First-principles data

GGA-PBEsol predicts that a neutral Zr monovacancy (V_Zr) in rhombohedral C2HfZr (space group R-3m) (28 atoms/cell) has a density of states within about 0.4 eV of the Fermi level of 0.295 states/eV per atom.